First-principles data

formula  case  method  remark  result
180° domain wall parallel to (10-10) in BN (wurtzite, P6_3mc)  IDB* model of the zigzag inversion domain boundary, ε_11 = ε_22 = +2% (3 = polar axis)  r2SCAN+rVV10  not checked against measurements  wall energy 765.3 mJ/m²; areal energy barrier for rigid domain-wall motion by one step 1582.1 mJ/m²; critical field for barrierless motion of the entire domain wall at 0 K 67 MV/cm; domain-to-domain polarization change, ΔP 414.2 μC/cm²
180° (010) wall between ferroelectric domains of Pca21 orthorhombic ZrO2  wall preserving the tetragonal pattern and polar-layer alignment, Δa/a = +1.5% and Δb/b = 0% at right angles to the polar axis  r2SCAN  not checked against measurements  wall energy 270.3 mJ/m²; DW motion barrier for a uniform one-step displacement of the whole wall, O confined to its cation tetrahedron 21.0 mJ/m²; cross-wall polarization change (O staying in its cation tetrahedron) 95.9 μC/cm²
180° domain wall parallel to (31-40) in GaP (wurtzite, P6_3mc)  IDB* domain wall, kink-to-kink distance 3½ cells, elementary step carried by the kinks already present  LDA on r2SCAN+rVV10 geometries  not checked against measurements  wall energy 288.8 mJ/m²; areal energy barrier for rigid domain-wall motion by one step 143.3 mJ/m²
180° domain wall parallel to (11-20) in AlN (wurtzite, P6_3mc)  armchair domain wall between opposite polarities, +4% biaxial strain transverse to the polar axis  PBEsol  not checked against measurements  wall energy 232.1 mJ/m²; areal energy barrier for rigid domain-wall motion by one step 171.8 mJ/m²; domain-to-domain polarization change, ΔP 227.6 μC/cm²
180° domain wall parallel to (11-20) in Al0.958Sc0.042N (wurtzite, P6_3mc)  armchair inversion domain boundary, single random configuration of 240 sites  PBEsol on r2SCAN+rVV10 geometries  not checked against measurements  wall energy 277 mJ/m²; average domain wall migration barrier per unit area for a one-step advance of a flat wall 267 mJ/m²
180° domain wall parallel to (10-10) in Al0.833Ca0.083Si0.083N (wurtzite, P6_3mc)  IDB* zigzag wall, one random alloy configuration, 216-site supercell  r2SCAN on r2SCAN+rVV10 geometries  not checked against measurements  wall energy 232 mJ/m²; average domain wall migration barrier per unit area for a one-step advance of a flat wall 545 mJ/m²
180° (100) wall between ferroelectric domains of Pca21 orthorhombic HfO2  with the tetragonal pattern reversed and the polar layers in register, at -3% biaxial strain across the polar axis  PBEsol  not checked against measurements  wall energy 120.7 mJ/m²; collective domain-wall motion barrier (one step, O crossing the cation plane) 59.5 mJ/m²; change in polarization across the wall, with oxygen crossing the cation plane 132.5 μC/cm²
180° domain wall parallel to (21-30) in Al0.704Sc0.296N (wurtzite, P6_3mc)  IDB* model, kink interval 2½ cells, step mechanism: kink motion, random configurations: 1, sites: 216  r2SCAN+rVV10  not checked against measurements  wall energy 232 mJ/m²